First-principles data

[HSE06] Ba4Ta2O9 [P63/m], Lu substituting for Ba (site 3 of 3), 1 in 8: substitutional energy = 0.54 eV